Calculated properties

Crystal, System, Theory, Mean Bader charge of Tm [e], Mean Bader charge of Hf [e], Mean Bader charge of O [e]
"O-deficient, Tm-doped monoclinic HfO2 (P21/c), 12.5% of cation sites holding Tm and 3.12% of O sites empty for charge neutrality", "zero stress, one Hf28Tm4O62 special quasirandom structure (SQS)", r²SCAN+rVV10, 2.21, 2.71, -1.37